Calculations on interstitial H in 3R-MoTe2 (R3m) (in the growth that favours it most) with r2SCAN+rVV10 with HSE06 band edges (remark: further charges may be stable) yield a midgap formation energy of 1.07 eV.
Calculations on a S monovacancy in kermesite (OS2Sb2) (P-1, triclinic) (site 2i at 0.49 0.31 0.2, in the growth that favours it most) with r2SCAN+rVV10 with HSE06 band edges (remark: further charges may be stable) yield a midgap formation energy of 1.06 eV.
Calculations on V on Cu's site in CuCdAlTe3 (Cm) (in the growth that favours it most) with r2SCAN+rVV10 with HSE06 band edges yield a midgap formation energy of 1.82 eV.
Calculations on interstitial N in Ca3BN3 (P4/mmm) (in the growth that favours it most) with r2SCAN with HSE06 band edges yield a midgap formation energy of 1.83 eV.
With r2SCAN with HSE06 band edges, we obtain for Ce substituting for Zr in reidite (O4SiZr) (in the growth that favours it most) a midgap formation energy of 0.74 eV.
With r2SCAN+rVV10 with HSE06 band edges, we obtain for Sb on Y's site in YSbSe3 (P21/m) (in the growth that favours it most) (remark: further charges may be stable) a midgap formation energy of 0.01 eV.
With r2SCAN with HSE06 band edges, we obtain for N substituting for Sb in half-Heusler PdSbSc (F-43m, cubic) (in the growth that favours it most) (remark: further charges may be stable) a midgap formation energy of 4.79 eV.
Calculations on P on Cd's site in chalcopyrite CdSnP2 (I-42d) (in the growth that favours it most) with r2SCAN+rVV10 with HSE06 band edges yield a midgap formation energy of 1.95 eV.
Calculations on In substituting for Cd in As4CdGa4S (R3m, rhombohedral) (in the growth that favours it most) with r2SCAN with HSE06 band edges yield a midgap formation energy of 0.12 eV.
Calculations on Te on S's site in Mg4Te3S (Pmn21) (in the growth that favours it most) with r2SCAN+rVV10 with HSE06 band edges yield a midgap formation energy of -0.05 eV.
With r2SCAN with HSE06 band edges, we obtain for Cl substituting for O in beta-HfMo2O8 (C2/c, monoclinic) (site 8f at 0.13 0.46 0.66, in the growth that favours it most) (remark: further charges may be stable) a midgap formation energy of 0.65 eV.
Calculations on a native Se interstitial in sodium dysprosium selenide (NaDySe2) (R-3m, rhombohedral) (in the growth that favours it most) with r2SCAN+rVV10 with HSE06 band edges (remark: further charges may be stable) yield a midgap formation energy of 1.90 eV.